Computed values

[rev-vdW-DF2] HCHO adsorbed on the (0001) surface of ruthenium precovered with 2.9 tmm per nm², 1.02 nm² cell, tmm: trimethylenemethane: shortest bond from adsorbate C to surface Ru = 2.17 Å, shortest bond from adsorbate H to surface Ru = 1.88 Å, shortest bond from adsorbate O to surface Ru = 2.07 Å, longest C-H bond length within the adsorbate = 1.19 Å, C-O bond length within the adsorbate = 1.36 Å